Computed values

formula	symmetry	case	method	remark	result
β-Si3N4(0001) with 6.0 NH2 and 6.0 NH per nm²	-	reaction N-H* + Mg(EtCp)2 → N-Mg(EtCp)* + EtCpH (first ligand exchange), 1.50 nm² cell	transition-state theory on HSE06-D3(BJ)//r2SCAN+rVV10 with a ωB97M-V cluster correction	r2SCAN+rVV10 missed its lab check on barriers	log10 of the first-order rate constant in s⁻¹ for barrier crossing from the adsorbed state at 100 °C -5.4; log10 of the first-order rate constant in s⁻¹ for barrier crossing from the adsorbed state at 200 °C -1.6; log10 of the first-order rate constant in s⁻¹ for barrier crossing from the adsorbed state at 300 °C 0.9; log10 of the first-order rate constant in s⁻¹ for barrier crossing from the adsorbed state at 400 °C 2.6
reaction Hf(N(CH3)2)3* → Hf(N(CH3)2)2* + N(CH3)2* on Si-terminated HfSi(210) (axes b < c < a)	-	-	RPBE//rev-vdW-DF2	this method puts whole depositions too far uphill	reaction energy relative to isolated adsorbed species, without coadsorbate interactions 0.78 eV
reaction Al(CH3)3* → Al(CH3)2* + CH3* on Al/Ni-terminated NiAl(110) precovered with 3.0 (EtCp) per nm²	-	1.64 nm² surface supercell	optB88-vdW//rev-vdW-DF2	the same calculation in rev-vdW-DF2 missed its lab check on clean surfaces' barriers; the saddle has no imaginary mode on a rigid slab; the layer rearranges into a higher form than its reference, and a lower one may exist; the top lies below the separated reactants or products	reverse barrier referenced to the products adsorbed separately -0.03 eV
tetragonal rutile SnO2	-	silver incorporated on the tin sublattice (Ag_Sn), N↑ − N↓ equivalent to 0 μB at q = +1 and 1 μB at q = 0	DD-r2SCAN	a lower electronic state was found; such barriers missed their lab check, and real ones can be far lower	activation barrier for capture of an electron at charge +1, Marcus model 0.93 eV; hole capture barrier Eb (classical, CCD, initial charge state q = 0) 0.05 eV; nonradiative hole capture barrier in the Marcus approximation, charge state 0 before capture 0.03 eV
Pbcn-phase HfO2 with Gd substituting 6.25% of the cations, compensated by O vacancies at 1.56% of O sites	-	in-plane lattice fixed to the polar phase's (111) plane at +2% biaxial strain, most stable orientation of this phase, one Hf30Gd2O63 special quasirandom structure	r2SCAN meta-GGA	not checked against measurements	total energy difference with respect to the Pca2_1 ferroelectric film 29.7 meV per formula unit
cubic Y2O3	Ia-3, #206	silicon incorporated on the yttrium sublattice (Si_Y), charge +2, spin 1/2, on the Y site with 6 O at a mean 2.28 Å, about C1 symmetry, nucleus: O with 4 Y at 2.21 to 2.37 Å, 2.67 Å from the atom with the most spin	PBEsol on HSE06 geometries	-	isotropic part of the ¹⁷O hyperfine tensor -12.3 MHz; anisotropic part b of the ¹⁷O hyperfine interaction (A∥ = a_iso + 2b) -20.3 MHz; eQV_zz/h at the ¹⁷O nucleus -1.84 MHz; integrated spin magnetization in the atom's Voronoi volume 0.132 electrons
the reaction HI* + Cl* → HCl* + I* on Rh(111) precovered with 6.0 Cl per nm²	-	1.01 nm² cell	harmonic transition-state theory on rev-vdW-DF2	this method missed its lab check on clean surfaces' barriers; the barrier may be too low, as DFT didn't follow the whole path; DFT didn't follow the whole path	log10 of the forward rate constant in s⁻¹ at 200 °C, per site at unit coverages 5.9; log10 of the forward rate constant in s⁻¹ at 300 °C, per site at unit coverages 7.1; log10 of the forward rate constant in s⁻¹ at 400 °C, per site at unit coverages 7.8; log10(k_rev/s⁻¹) at 300 °C, per site at unit coverages 2.2
intermediate formed when YCl3 undergoes gas-phase ligand exchange with SiH2Cl2 to yield YHCl2 and SiHCl3	-	total spin 0, having both the existing and the new bonds	r2SCAN-D4//ωB97X-D3(BJ)	not checked against measurements	H − H(separated reactants) at 298 K 35.2 kJ mol⁻¹
tetragonal (P42/nmc) HfO2 with La on 12.5% of the cation sites and compensating vacancies on 3.12% of the O sites	-	clamped to the polar phase's (001) plane at +2% biaxial strain, in its own lowest orientation, one quasi-random Hf28La4O62 cell	DFT-LDA	not checked against measurements; the tetragonal cell is distorted, and is tetragonal only on average	smallest pseudocubic lattice constant 5.017 angstrom; second-longest pseudocubic lattice parameter 5.150 angstrom; length of the longest pseudocubic cell edge 5.315 angstrom
RuAl	Pm-3m	H-O pair (interstitial H and interstitial O), CsCl type structure, 108-site supercell, 2.99 Å apart, sharing no host neighbours, H beside 2 Ru and 2 Al, O beside 2 Al and 2 Ru	PBEsol on rescaled r2SCAN geometries	not checked against measurements	binding energy (positive for attraction) -0.023 eV
C on Si's site with added H near the interface of nitrided SiO2 on 4H-SiC(11-20)	-	depth 6.8 Å in 4H-SiC, interface 1	HISS	one site in one model; the passivant doesn't stay bonded at the defect; the same calculation in HSE06 missed its lab check	thermodynamic transition level ε(+1/0) relative to the 4H-SiC valence band maximum 1.69 eV; thermodynamic transition level ε(0/-1) relative to the 4H-SiC valence band maximum 3.05 eV
acac overlayer on the (100) face of iridium	-	1.86 nm² cell, acac: acetylacetonate	r2SCAN+rVV10//rev-vdW-DF2	not checked against measurements	integral formation energy per adsorbate at 0.5 nm⁻² coverage, vs. CH4(g), H2O(g) and H2(g) 3.87 eV; integral formation energy per adsorbate at 1.1 nm⁻² coverage, vs. CH4(g), H2O(g) and H2(g) 3.80 eV; integral formation energy per adsorbate at 1.6 nm⁻² coverage, vs. CH4(g), H2O(g) and H2(g) 3.80 eV; integral formation energy per adsorbate at 2.1 nm⁻² coverage, vs. CH4(g), H2O(g) and H2(g) 4.00 eV; integral formation energy per adsorbate at 2.7 nm⁻² coverage, vs. CH4(g), H2O(g) and H2(g) 4.09 eV; integral formation energy per adsorbate at 3.2 nm⁻² coverage, vs. CH4(g), H2O(g) and H2(g) 4.46 eV